Task: estimate the DFT (PBEsol) result for Cu2 Ir1 Ni1 (space group #99).
Answer: θD from elastic constants 380.1 K

Task: estimate the r2SCAN meta-GGA result for In2 O6 Sn1 Sr1 (space group #146).
Answer: static εr 11.8

Q: What does LAK give for Al4PN3 (space group P-43m)?
A: The hole effective mass (harmonic mean over directions) is 0.644 m_e and the enthalpy of mixing ΔH_mix from the F-43m end members AlP and AlN is 306.4 meV atom⁻¹.

Q: What does PET-MAD-S 1.6 (machine-learned potential) give for Cs4KF5 (space group I4)?
A: The bulk modulus B0 is 25 GPa.

Q: What does DFT (PBEsol) give for As2 Mg1 Sn1 (space group #33)?
A: The bulk modulus B0 is 51 GPa.

Task: estimate the revTPSS result for ordered Sr₀.₂₅Ca₀.₇₅NiC (space group #121) (remark: doubtful: it includes the strain energy of another functional's geometry).
Answer: enthalpy of mixing ΔH_mix from the P42/mmc end members CaNiC and SrNiC 4.794 meV atom⁻¹

Q: What does AM05 give for B1 In2 Ir2 (space group #71) (at 1.5 GPa)?
A: The D(E) averaged from about 0.2 eV below to about 0.2 eV above EF is 0.319 states/eV per atom.

Task: estimate the MACE-MPA-0 (machine-learned potential) result for Li3 Lu2 Sc1 Te6 (space group #162).
Answer: bulk modulus B0 33 GPa

Q: What does r2SCAN meta-GGA give for ruthenium aluminide (space group #10) (on the lattice of AgAl)?
A: The average distance from each atom to its closest neighbor is 2.650 Å and the average nearest-neighbor distance at the 12-coordinate Ru site is 2.871 Å.

Q: What does HSE06 hybrid DFT give for Ba2CaLaSb2 (space group P-4m2) (remark: doubtful: the average over energy may be far from the value at the Fermi level itself, and can even change the other way)?
A: The D(E) averaged from about 0.2 eV below to about 0.2 eV above EF is 1.233 states/eV per atom.

Task: estimate the SCAN result for Co1 W2 (space group #69) (remark: doubtful: it includes the strain energy of another functional's geometry).
Answer: E_form 0.17 eV/atom

Q: What does r2SCAN meta-GGA give for As3 Bi3 Ga1 In5 (space group #156) (remark: without LO-TO splitting)?
A: The highest optical phonon frequency at Γ is 235 cm⁻¹.

Q: What does GW (G0W0 from HSE06) give for ordered Mg₀.₅Cd₀.₅S (space group #160) (+1% uniaxial strain along [0001])?
A: The theoretical VBM–CBM gap is 3.51 eV.

Task: estimate the r2SCAN meta-GGA result for Br6 Cs2 Ir1 Li1 (space group #164).
Answer: cell volume per atom 32.0 Å3/atom

Task: estimate the PET-OMAD-S (machine-learned potential) result for ordered In₀.₄Ga₀.₆As₀.₈Sb₀.₂ (space group #160) (+1% biaxial strain in the (0001) plane) (remark: without LO-TO splitting).
Answer: highest optical phonon frequency at Γ 247 cm⁻¹

Task: estimate the DFT (PBEsol) result for ordered Mg₀.₇₅Hg₀.₂₅Te (space group #215) (-1.5% uniaxial strain along [001]).
Answer: cell volume per atom 33.5 Å3/atom

Q: What does r2SCAN+rVV10 give for Ag1 Cl6 Mn1 Sc1 (space group #149)?
A: The magnetic moment is 0.56 μB per atom.

Task: estimate the DFT (PBEsol) result for As3 Ga2 In2 N1 (space group #8).
Answer: cell volume per atom 21.7 Å3/atom

Task: estimate the HSE06 hybrid DFT result for Cl6 Cs1 La1 Na2 (space group #146).
Answer: theoretical VBM–CBM gap 6.53 eV

Q: What does r2SCAN meta-GGA give for Al1 Ga3 N3 P1 (space group #156)?
A: The E_form is -0.62 eV/atom.

Q: What does r2SCAN meta-GGA give for TaNiSi (space group F-43m) (-1% biaxial strain in the (001) plane)?
A: The D(E) averaged from about 0.2 eV below to about 0.2 eV above EF is 0.687 states/eV per atom, the Fermi-surface average of vF is 4.021 10⁵ m/s, the free-carrier plasma energy averaged over all directions is 4.753 eV, the basal-plane Drude plasma energy ħω_p is 4.804 eV, the Drude plasma energy ħω_p along the c axis is 4.647 eV and the direction-averaged ρλ is 9.457 10⁻¹⁶ Ω m².

Task: estimate the HSE06 hybrid DFT result for Cd2 O8 Zr3 (space group #12) (-2.4% uniaxial strain along [001]).
Answer: theoretical VBM–CBM gap 4.89 eV

Q: What does HSE06 hybrid DFT give for Hf2 N2 O1 (space group #12)?
A: The E_form is -2.25 eV/atom.

Q: What does AM05 give for Cd1 Sb2 Sr2 (space group #36) (-1% uniaxial strain along [001])?
A: The strain energy per atom is 0.294 meV atom⁻¹ and the uniaxial stress (+ tensile, − compressive) is -0.217 GPa.

Task: estimate the PET-OMAD-S (machine-learned potential) result for Al1 Ga2 In3 P6 (space group #12).
Answer: E_form -0.08 eV/atom

Task: estimate the HISS result for Au1 V5 (space group #65) (remark: without LO-TO splitting).
Answer: highest optical phonon frequency at Γ 335 cm⁻¹

Task: estimate the rVV10 result for ordered Zr₀.₅Ti₀.₅Se₂ (space group #10) (-1% uniaxial strain along [010]).
Answer: unit cell dimension a 6.118 Å, b 3.670 Å, lattice parameter c 6.438 Å, ρ_calc 5.226 g/cm3, average distance from each atom to its closest neighbor 2.624 Å and minimum first-shell coordination distance d_min of Se 2.604 Å

Q: What does HLE17 give for As1 Ga3 N1 P1 (space group #156) (at 5 GPa)?
A: The theoretical VBM–CBM gap is 0.00 eV.

Q: What does DFT (PBEsol) give for BaRuAs (space group P4/nmm)?
A: The cell volume per atom is 27.7 Å3/atom.

Q: What does HSE06 hybrid DFT give for BaMg2O3 (space group Immm) (at 8 GPa)?
A: The theoretical VBM–CBM gap is 4.73 eV.

Q: What does PBEsol+SOC give for F6 Fe1 N1 O2 (space group #65) (at 6 GPa)?
A: The magnetic moment is 0.30 μB per atom.

Q: What does DFT (PBEsol) give for KNaLi2Be4Sb3P (space group Cm)?
A: The ρ_calc is 3.661 g/cm3, the average distance from each atom to its closest neighbor is 2.523 Å, the unit cell dimension a is 17.50 Å, the b is 4.041 Å, the lattice parameter c is 6.992 Å and the β angle of the conventional unit cell is 111.2 deg.